crystal & case & method & remark & result \\
\hline
gas-phase dissociative electron attachment e⁻ + Pt(CO)2(SMe2) → Pt(CO)2⁻ + Me2S & - & ωB97M-V//ωB97X-D3(BJ) & not checked against measurements & 0 K thermochemical threshold energy -0.10 eV \\
unimolecular decomposition of the isolated Zr(NH2)3 cation to Zr(NH2)2 + NH2⁺ & - & ωB97M-V//ωB97X-D3(BJ) & not checked against measurements; a ground state's spin is unsure; spin-contaminated & ΔE of dissociation at 0 K 9.87 eV \\
Cu substituting for one Si atom in the outermost atomic layer of Si-terminated CoSi2(111) & - & BEEF-vdW on rescaled rev-vdW-DF2 geometries & the same calculation in rev-vdW-DF2 missed its lab check on pure metals; the thin clean slab is slightly more stable with its upper planes slid & E_sub (Cu replacing Si, solid Cu and Si as references) 1.24 eV; segregation energy E_seg with respect to the same type of site at a depth of 6.1 Å (negative if this site is favoured) 0.00 eV \\
Ni(tmeda)(CH3)Cl adsorbed on Al/Ni-terminated NiAl(110) & tmeda: tetramethylethylenediamine & RPBE//rev-vdW-DF2 & the same calculation in rev-vdW-DF2 missed its lab check; a bond is so stretched that an adsorbate may be little more than its pieces & formation energy relative to Ni(s), CH4(g), NH3(g), HCl(g) and H2(g) 8.38 eV \\